Simulation summary

Calculations on the reaction SiHCl3(g) → SiHCl2* + Cl* (dissociative adsorption; the two halves go to the two atoms of one dimer) at whichever two nearby dimer atoms give the lowest path (bare Si and bare Si) on biaxially strained (+1.5%) clean Si(001)-(2×1) (surface cell area 2.44 nm²) with r²SCAN+rVV10 (remark: not checked against measurements) yield a ΔE_ads before reaction (negative if bound) of -0.39 eV and an E(product) − E(separated reactants) of -2.47 eV.
Calculations on the etch step (*CH2)(*O)2SiF + H2O(g) → (*O)2SiF(OH) + *CH3 (H2O breaking the Si-C back bond; CH2 in place of one of the site's O neighbours) on hydroxylated α-cristobalite SiO2(101) with 4.9 single silanols per nm² (surface unit cell of 1.63 nm²) with ωB97M-V//r²SCAN+rVV10 (remark: not checked against measurements) yield an adsorption energy of the reactant in the initial state, negative when bound of -0.54 eV and an energy of the product relative to the separated reactants of -0.07 eV.